Computed values

1. Ag2FeSnS4 (I-42m, No. 121): r2SCAN maximum on-site magnetic moment 3.27 Bohr magnetons, net magnetization 0.00 T, energy by which FM order is favored over the best competing order -11 meV per magnetic atom
2. CaPdP2O7 (Imma, No. 74): perturbation theory (r2SCAN) electronic dielectric constant supplied to AMSET 3.3
3. iridarsenite (IrAs2) (P21/c): HSEsol calculated electronic band gap 1.46 eV [measured: optical gap 1.0 eV (298 K, approximate)]
4. α-GeSe: strained cells' stresses (r2SCAN+rVV10) P-wave modulus (AMSET input) 56 GPa